{"formula": "MgZnSiGeO6", "sg": "R3", "xc": "AM05", "remark": "doubtful: it includes the strain energy of another functional's geometry", "excess enthalpy over a mechanical mixture of R3 MgZnGe2O6 and R3 MgZnSi2O6 [meV per atom]": 5.154}